Simulation summary

Within r2SCAN, MgAu5Bi (space group P4/mmm) is found to have an interband ε2 averaged over 800–2500 nm of 60. Within r2SCAN, SrMg2Zn2In2 (space group R-3m) is found to have an interband ε2 averaged over 800–2500 nm of 22. LaAu4InAl2 (space group R-3m) was studied in r2SCAN, where its interband ε2 averaged over 800–2500 nm equals 37. Within r2SCAN, Sr3PdAl3Si2 (space group P-62m) is found to have an interband ε2 averaged over 800–2500 nm of 24. Within r2SCAN, Y3Cu3Al8 (space group Immm) is found to have an interband ε2 averaged over 800–2500 nm of 34. Within r2SCAN, PrRuSi (space group P4/nmm) is found to have an interband ε2 averaged over 800–2500 nm of 21. Within r2SCAN, Rh5Be7 (space group Immm) is found to have an interband ε2 averaged over 800–2500 nm of 28. BaIrCu2 (space group R3m) was studied in r2SCAN, where its interband ε2 averaged over 800–2500 nm equals 19.